{"formula": "trigonal FrAu3S2", "sg": "P-3m1", "xc": "r²SCAN", "mh* (harmonic average over directions) [m_e]": 0.653}
{"formula": "KIrS2", "sg": "R-3m", "xc": "GGA-PBEsol", "mh* (harmonic average over directions) [m_e]": 0.846, "shear modulus (VRH average) [GPa]": 43.49, "Young's modulus (Voigt–Reuss–Hill average) [GPa]": 109.7, "elastic constant C11 [GPa]": 187.9, "elastic constant C12 [GPa]": 55.36}
{"formula": "Sc2HfO5", "sg": "C2/c", "xc": "AM05", "remark": "doubtful", "mh* (harmonic average over directions) [m_e]": 2.128}
{"formula": "rhombohedral NaLaBi2O6", "sg": "R3", "xc": "BLYP", "mh* (harmonic average over directions) [m_e]": 1.475}
{"formula": "rhombohedral MgCd3ZnTe5", "sg": "R3m", "xc": "DFT-LDA", "mh* (harmonic average over directions) [m_e]": 0.165}
{"formula": "rhombohedral MgCdO2", "sg": "R3m", "xc": "EV93", "remark": "doubtful", "mh* (harmonic average over directions) [m_e]": 0.876}
{"formula": "tetragonal AgBiF4", "sg": "I41/amd", "xc": "GGA-PBEsol", "mh* (harmonic average over directions) [m_e]": 5.997, "shear modulus (VRH average) [GPa]": 21.49, "Young's modulus (Voigt–Reuss–Hill average) [GPa]": 59.22, "elastic constant C11 [GPa]": 108.5, "elastic constant C12 [GPa]": 63.92}
{"formula": "cubic LiHfRhSi", "sg": "F-43m", "xc": "DFT-LDA", "mh* (harmonic average over directions) [m_e]": 0.918, "shear modulus (VRH average) [GPa]": 81.97, "Young's modulus (Voigt–Reuss–Hill average) [GPa]": 212.2, "elastic constant C11 [GPa]": 239.3, "elastic constant C12 [GPa]": 138.6}